First-principles data

Within DFT-r2SCAN, a nitrogen–zinc defect pair (N_P–Zn_Ga) in zinc-blende GaP [F-43m, cubic] (-1 charge state, C_3v configuration) is found to have a mean distance from N to 3 Ga neighbours (for the defect's N, 64-site cell, one k-point) of 2.017 Å and a net spin moment of 0 μB.